Crystal; Space group; Case; Functional; Remark; Result
HfZrNbS6; #149; 2D form, thickness of 2 layers; rVV10; -; N(E) within ~0.2 eV of EF 0.529 states/eV per atom
K4BiSb3S4Se4; #8; -; DFT-PBEsol; doubtful; hole effective mass mh* harmonically averaged over directions 0.992 mₑ
LaYPt2; #38; -; PET-OMat-S (machine-learned potential); -; heat of formation -1.21 eV/atom
AsSeCl; #11; 2D form, 1L; PBEsol+D3(BJ); -; cleaving energy 0.42 J/m²
InCrO2; R-3m; -; DFT (LDA); -; "Fermi velocity averaged over the Fermi surface 2.234 10⁵ m/s; spin polarisation in the vicinity of the Fermi level 63.22 %; max. atomic spin moment ms 2.974 μB"
ordered ZnS0.2Se0.4Te0.4; #8; (010) surface plane, 4.1 Å thick layer; hybrid DFT (HSE06); -; EA 2.84 eV
Ta3MoAsP3; Amm2; V substituting for Mo, 25% V; TASK; -; N(E) within ~0.4 eV of EF 0.291 states/eV per atom
FePtCo2Mn8; #6; -; PET-OMat-S (machine-learned potential); -; mean atomic volume 11.7 Å3/atom
TaCoCuAl; F-43m; (110) surface, 8.4 Å film; DFT (r2SCAN); -; E_vac − EF 4.71 eV
LaPd3In2; #194; Cd atom occupying an In lattice site, x_Cd = 25%; DFT (LDA); -; N(E) within ~0.4 eV of EF 0.528 states/eV per atom
Co2AgAl2; R3m; Pb substituting for Al (next to 3 Ag, 6 Al and 3 Co), 1 in 14; DFT (r2SCAN); -; "unit cell dimension a 2.756 Å; c lattice constant 31.98 Å; mean distance between the dopant and its 12 nearest neighbours 2.874 Å; volumetric strain based on volume per atom 3.877 %"
CdZn5S6; #146; neutral H in an interstitial position, 24 atoms per supercell; DFT (LDA); -; "net μ_spin per cell 0.995 μB; max. atomic spin moment ms 0.315 μB"
MoVTe4; #8; 2D form, thickness of 2 layers; vdW-DF2; doubtful; E_vac − EF 4.87 eV
MnVP2O8F2; #2; neutral F monovacancy, 28 atoms per supercell; r2SCAN+rVV10; -; "net μ_spin per cell 9 μB; max. atomic spin moment ms 3.401 μB"
SrCu2Sn; #166; (11-20) surface plane, 6.7 Å thick layer; DFT (r2SCAN); -; N(E) within ~0.2 eV of EF 0.484 states/eV per atom
CoPtNi2Al2; #99; (110) surface plane, 4.0 Å thick layer; DFT-PBEsol; -; net spin moment 0.19 μB per atom